| Compound | Case | Method | Remark | Result |
|---|---|---|---|---|
| 2H-WSe₂ (P63/mmc) with 6.25% of the Se atoms replaced by As (2.0×10²¹ cm⁻³) | bulk layered crystal, periodic array of neutral dopants, at the undoped r2SCAN+rVV10 lattice, no spin-orbit coupling | TASK on r2SCAN+rVV10 geometries | not checked against measurements | energy shift upon doping of the lowest component of the split valence band maximum -0.728 eV; lowest-sublevel spectral weight of the split valence band edge E_v 11 %; energy of the second-lowest VBM-derived level in the doped crystal relative to the undoped VBM 0.248 eV; second-lowest-sublevel spectral weight of the split valence band edge E_v 88 % |
| the aqueous cleavage of the Si-Cl bond of SiCl(OH)2-Cl by acid hydrolysis with H3O⁺ | 3 further explicit waters, etchant at 1 mol/L, associative path | r2SCAN-D4/SMD//B3LYP-D4 | this method missed its lab check; probably too high, as the hydronium must stay beside the bond | free energy of activation ΔG_act (25 °C, max. rise from reactants or any prior minimum) 68.1 kJ mol⁻¹; common logarithm of the transition-state theory (TST) rate per bond per second in 1 molar etchant at 25 °C 0.9 |
| +2 charged peroxide defect (self-trapped holes) in amorphous InGaZnO₄ with a low density of 5.24 g cm⁻³ | mean over sites at the top of the valence band, Fermi level at the conduction band minimum, against the perfect film | DFT (r2SCAN) | a learned potential made the glass; not checked against measurements, and a related check on crystals missed | E_form, charge state +2 3.30 eV |
| Cl/Si(100)-(2×1) (1 ML, one Cl per dimer atom) | N atom (bonded to 2 Si of the surface) of reacted NF3 (split into N (on Si) and 3 × F (on Si)), coverage 0.85 per nm² | r2SCAN on r2SCAN+rVV10 geometries | other products may be lower | atoms-in-molecules (AIM) charge on N in the ground state -2.04 e; Bader charge of N with the core hole (hole charge included) -1.62 e; screening electrons gained by the adsorbate with the core hole (Bader count, which overstates charge transfer) 0.58 |